{"formula": "RbCaMnCl5", "sg": "C2/c", "xc": "r2SCAN+U+rVV10", "magnetic moment [μB/atom]": 0.62}
{"formula": "MgMn5I12", "sg": "C2/m, #12", "xc": "r2SCAN+U+rVV10", "magnetic moment [μB/atom]": 0.28}
{"formula": "Np2AuSb4", "sg": "P-4m2", "xc": "r2SCAN+rVV10", "magnetic moment [μB/atom]": 0.00}
{"formula": "Gd2Si2O7", "sg": "P2_1/c, #14", "xc": "r2SCAN meta-GGA", "magnetic moment [μB/atom]": 0.00}
{"formula": "CuHPO3·2H2O", "sg": "P2_1/c, #14", "xc": "r2SCAN+rVV10", "magnetic moment [μB/atom]": 0.00}
{"formula": "Zn2MnPd2O8", "sg": "C2/m, #12", "xc": "r2SCAN meta-GGA", "magnetic moment [μB/atom]": 0.00}
{"formula": "Cs2Pa2NpSe6", "sg": "C2/m, #12", "xc": "r2SCAN+rVV10", "magnetic moment [μB/atom]": 0.00}
{"formula": "NaEuIrH6", "sg": "F-43m, #216", "xc": "r2SCAN meta-GGA", "magnetic moment [μB/atom]": 0.78}
{"formula": "AmS2O9", "sg": "P-1, #2", "xc": "r2SCAN meta-GGA", "magnetic moment [μB/atom]": 0.25}
{"formula": "Cs2KCr2Cl7", "sg": "I4/mmm, #139", "xc": "r2SCAN+U+rVV10", "magnetic moment [μB/atom]": 0.67}
{"formula": "AlCrSbO6", "sg": "P4_2nm, #102", "xc": "r2SCAN+U", "magnetic moment [μB/atom]": 0.00}
{"formula": "RbMnPuBr6", "sg": "P-31c, #163", "xc": "r2SCAN+U", "magnetic moment [μB/atom]": 0.00}